bare W(110), reaction [C2H3O2]* + Mo(CO)6 → [C2H3O2]Mo(CO)5* + CO at a full inhibitor layer of acetic acid (bound by AcOH → C2H3O2* + ½ H2; 7.4 per nm²), less one molecule per cell,, 1.48 nm² cell, gas at 10 Pa; transition-state theory on optB88-vdW//r2SCAN+rVV10 (remark: not checked against measurements; a lower path may exist; with estimated vibrations); log10 of the net rate per site in s⁻¹ at 150 °C, ignoring competing reactions: -20.8; log10 of the net rate per site in s⁻¹ at 250 °C, ignoring competing reactions: -17.3; log10 of the net rate per site in s⁻¹ at 350 °C, ignoring competing reactions: -14.9
a-HfO2 (6.7 OH/nm²), reaction Ti(NMe2)4 → Ti(NMe2)3* + NMe2* (Ti(NMe2)4 = tetrakis(dimethylamido)titanium), surface cell area 1.19 nm², p = 10 Pa; transition-state theory on HSE06-D3(BJ)//r2SCAN+rVV10 (remark: r2SCAN+rVV10 missed its lab check on sticking probabilities; a lower path may exist; includes a rearrangement of the surface; one patch of a glass that a learned potential made; the product can fall back, so it assumes a further step that takes 1 s; with estimated vibrations); log10 of the net rate per site in s⁻¹ at 150 °C, ignoring competing reactions: -10.6; log10 of the net rate per site in s⁻¹ at 250 °C, ignoring competing reactions: -11.7; log10 of the net rate per site in s⁻¹ at 350 °C, ignoring competing reactions: -12.9; log10 of the net rate per site in s⁻¹ at 450 °C, ignoring competing reactions: -13.7
clean ruthenium (0001) surface, reaction HfCp(NMe2)3 → Hf(C5H5)(NMe2)2* + NMe2* (HfCp(NMe2)3 = (cyclopentadienyl)tris(dimethylamido)hafnium) at a full inhibitor layer of 3-hexyne (bound by hexyne → C6H9* + ½ H2; 3.2 per nm²), less one molecule per cell,, surface cell area 1.57 nm², p = 10 Pa; transition-state theory on optB88-vdW//r2SCAN+rVV10 (remark: not checked against measurements; the product can fall back, so it assumes a further step that takes 1 s; with estimated vibrations); log10 of the net rate per site in s⁻¹ at 150 °C, ignoring competing reactions: -29.4; log10 of the net rate per site in s⁻¹ at 250 °C, ignoring competing reactions: -27.7; log10 of the net rate per site in s⁻¹ at 350 °C, ignoring competing reactions: -26.5
a-SiO2 (4.1 OH/nm²), reaction [C6H4N3]* + Ru(tmm)(CO)3 → [C6H4N3]Ru(tmm)(CO)2* + CO (Ru(tmm)(CO)3 = tricarbonyl(trimethylenemethane)ruthenium) at a full inhibitor layer of benzotriazole (bound by benzotriazole + OH* → C6H4N3* + H2O; 2.1 per nm²), surface cell area 1.45 nm², p = 10 Pa; transition-state theory on HSE06-D3(BJ)//r2SCAN+rVV10 (remark: not checked against measurements; from a constrained structure, not a true saddle; one patch of a glass that a learned potential made; the separated products may be too high; the slab has a lower form; the true top may be higher; with estimated vibrations); log10 of the net rate per site in s⁻¹ at 150 °C, ignoring competing reactions: -6.6; log10 of the net rate per site in s⁻¹ at 250 °C, ignoring competing reactions: -5.7; log10 of the net rate per site in s⁻¹ at 350 °C, ignoring competing reactions: -5.1
amorphous MoO3 with 4.1 OH per nm² (a model of molybdenum's native oxide), reaction O-H* + MoOF4 → O-MoF4(OH)*, 1.46 nm² cell, gas at 10 Pa; transition-state theory on ωB97M-V//r2SCAN+rVV10 (remark: r2SCAN+rVV10 missed its lab check on sticking probabilities; an upper limit; from a constrained structure, not a true saddle; one patch of a glass that a learned potential made; the product can fall back, so it assumes a further step that takes 1 s; with estimated vibrations); log10 of the net rate per site in s⁻¹ at 150 °C, ignoring competing reactions: -15.2; log10 of the net rate per site in s⁻¹ at 250 °C, ignoring competing reactions: -14.8; log10 of the net rate per site in s⁻¹ at 350 °C, ignoring competing reactions: -14.5; log10 of the net rate per site in s⁻¹ at 450 °C, ignoring competing reactions: -14.3
a-Al2O3 (7.2 OH/nm²), reaction O-H* + Ru(EtCp)2 → O-Ru(EtCp)* + EtCpH (Ru(EtCp)2 = bis(ethylcyclopentadienyl)ruthenium) at a full inhibitor layer of aniline (bound by aniline + OH* → C6H6N* + H2O; 4.5 per nm²), surface cell area 1.11 nm², p = 10 Pa; transition-state theory on rev-vdW-DF2//r2SCAN+rVV10 (remark: not checked against measurements; from a constrained structure, not a true saddle; one patch of a glass that a learned potential made; the final products' energy is unknown; the slab has a lower form; with estimated vibrations); log10 of the net rate per site in s⁻¹ at 150 °C, ignoring competing reactions: -107.0; log10 of the net rate per site in s⁻¹ at 250 °C, ignoring competing reactions: -87.0; log10 of the net rate per site in s⁻¹ at 350 °C, ignoring competing reactions: -73.5
amorphous Si3N4 with 4.3 NH2 and 4.3 NH per nm², reaction N-H* + Ru(EtCp)2 → N-Ru(EtCp)* + EtCpH (Ru(EtCp)2 = bis(ethylcyclopentadienyl)ruthenium) at a full inhibitor layer of hexafluoroacetylacetone (enol) (bound by Hhfac + NH2* → C5HO2F6* + NH3; 1.7 per nm²), 1.16 nm² cell, gas at 10 Pa; transition-state theory on optB88-vdW//r2SCAN+rVV10 (remark: not checked against measurements; its edge-sharing tetrahedra may be unusually reactive; one patch of a glass that a learned potential made; the slab has a lower form; with estimated vibrations); log10 of the net rate per site in s⁻¹ at 150 °C, ignoring competing reactions: -32.6; log10 of the net rate per site in s⁻¹ at 250 °C, ignoring competing reactions: -25.7; log10 of the net rate per site in s⁻¹ at 350 °C, ignoring competing reactions: -21.0
clean molybdenum (110) surface, reaction MoCl5 → MoCl4* + Cl* at a full inhibitor layer of methanesulfonic acid (bound by MeSO3H → CH3SO3* + ½ H2; 5.9 per nm²), less one molecule per cell,, surface cell area 1.54 nm², p = 10 Pa; transition-state theory on optB88-vdW//r2SCAN+rVV10 (remark: not checked against measurements; a higher saddle may lie on the way; an unconfirmed saddle; each molecule is taken to wait as the bound ion; the adsorbed precursor is ionized, so this holds only at about one per cell; the product can fall back, so it assumes a further step that takes 1 s; the reference layer relaxed to a lower form; with estimated vibrations); log10 of the net rate per site in s⁻¹ at 250 °C, ignoring competing reactions: -16.1; log10 of the net rate per site in s⁻¹ at 400 °C, ignoring competing reactions: -12.8; log10 of the net rate per site in s⁻¹ at 550 °C, ignoring competing reactions: -10.7